First-principles data

According to LDA, Hf₂RuSi₂ [P4/mbm] has a density of states N(E) averaged over approximately E_F ± 0.2 eV of 0.343 states/eV per atom.
According to PBEsol+D3(BJ), the (311) fcc Ag surface (d_slab = 4.9 Å) has a density of states N(E) averaged over approximately E_F ± 0.2 eV of 0.309 states/eV per atom.
According to rMS-RPBEl, an isolated sheet of Ta₅Te₂ [I4/mmm] (1-layer-thick film) has a density of states N(E) averaged over approximately E_F ± 0.2 eV of 0.693 states/eV per atom.
According to r²SCAN, a (10-10) film of PdAuSb2 (about 15 Å thick, with Bi for the outermost Sb) has a density of states N(E) averaged over approximately E_F ± 0.2 eV of 0.439 states/eV per atom.
According to r²SCAN, the (100) Ti₄Nb₄Zn surface [I4/mmm] (d_slab = 9.4 Å) has a density of states N(E) averaged over approximately E_F ± 0.2 eV of 1.244 states/eV per atom.
At the LDA level, the (110) Mo₂RuCu surface [P4mm] (d_slab = 6.7 Å) shows a density of states N(E) averaged over approximately E_F ± 0.2 eV of 1.157 states/eV per atom.
At the r²SCAN level, the (101̄1) Ta₃Nb₄Co₆ surface [R3̄m] (d_slab = 8.4 Å) shows a density of states N(E) averaged over approximately E_F ± 0.2 eV of 1.221 states/eV per atom.
According to HISS, a slab cut parallel to the (001) plane of HfCoAl₂ (slab thickness of about 13 Å, indexed in the ordered cell, Al atoms nearest the surface replaced with Sn) has a density of states N(E) averaged over approximately E_F ± 0.2 eV of 0.435 states/eV per atom.
At the PBEsol level, Zr₂Ru₃PdSi₃ [Amm2] shows a density of states N(E) averaged over approximately E_F ± 0.2 eV of 0.674 states/eV per atom, an isotropic shear modulus μ (Hill approximation) of 77.54 GPa, a Young's modulus (Voigt–Reuss–Hill average) of 207.5 GPa, a Poisson's ratio ν_H in the Hill approximation of 0.338, a polycrystalline longitudinal elastic wave velocity v_l of 6.155 km/s and a transverse sound velocity v_t of the polycrystalline aggregate of 3.045 km/s.
At the SG4 level, the (110) Ba₄PtAg₂ surface [C2/m] (d_slab = 9.0 Å) shows a density of states N(E) averaged over approximately E_F ± 0.2 eV of 0.780 states/eV per atom.
According to MS1, the (100) Pd₃Ni surface [I4/mmm] (d_slab = 3.8 Å) has a density of states N(E) averaged over approximately E_F ± 0.2 eV of 1.057 states/eV per atom, a DOS spin polarization near E_F of -56.15 % and a largest on-site spin moment of 1.249 μB.
According to r2SCAN+SOC, the (001) surface of VMoRu [P4/nmm] (9.2 Å film) has a density of states N(E) averaged over approximately E_F ± 0.2 eV of 0.725 states/eV per atom.
At the r²SCAN level, the (112̄0) MgLaSc₂Pd₄ surface [R3̄m] (d_slab = 9.1 Å) shows a density of states N(E) averaged over approximately E_F ± 0.2 eV of 0.623 states/eV per atom.
According to HSE06, the (001) PtPd₂Cu surface [Cmcm] (d_slab = 5.7 Å) has a density of states N(E) averaged over approximately E_F ± 0.2 eV of 0.768 states/eV per atom.
At the r²SCAN level, Ca₂CuO₂Cl₂ [I4/mmm] shows a density of states N(E) averaged over approximately E_F ± 0.2 eV of 0.119 states/eV per atom.
At the vdW-DF3-opt1 level, a slab cut parallel to the (110) plane of GaN (roughly 8 Å in thickness, outermost Ga sites occupied by Al) shows a density of states N(E) averaged over approximately E_F ± 0.2 eV of 0.059 states/eV per atom.
According to r2SCAN+SOC, the (112̄0) Hf₂WTiC₄ surface [R3m] (d_slab = 7.9 Å) has a density of states N(E) averaged over approximately E_F ± 0.2 eV of 0.286 states/eV per atom.
According to MS1, Ti5Pd [P4/mmm] has a density of states N(E) averaged over approximately E_F ± 0.2 eV of 1.156 states/eV per atom.
At the OFR2 level, the (100) Ag₅SF₄ surface [I4/m] (d_slab = 7.8 Å) shows a density of states N(E) averaged over approximately E_F ± 0.2 eV of 0.412 states/eV per atom.
At the LDA level, the (101̄0) YSc₂S₃ surface [P3̄m1] (d_slab = 12.9 Å) shows a density of states N(E) averaged over approximately E_F ± 0.2 eV of 0.565 states/eV per atom.
At the rev-vdW-DF2 level, HfIrAl₂ [Cmcm] shows a density of states N(E) averaged over approximately E_F ± 0.2 eV of 0.445 states/eV per atom.
According to vdW-DF3-opt2, the (101) Hf₄FePt surface [P4/mcc] (d_slab = 6.3 Å) has a density of states N(E) averaged over approximately E_F ± 0.2 eV of 1.143 states/eV per atom.
At the HSE03 level, the (101̄0) Y₃Cu₂In₃ surface [P6̄2m] (d_slab = 12.9 Å) shows a density of states N(E) averaged over approximately E_F ± 0.2 eV of 0.723 states/eV per atom.
At the PBEsol level, the (101̄0) Ga₃Bi surface [P6₃/mmc] (d_slab = 17.1 Å) (remark: doubtful) shows a density of states N(E) averaged over approximately E_F ± 0.2 eV of 0.366 states/eV per atom.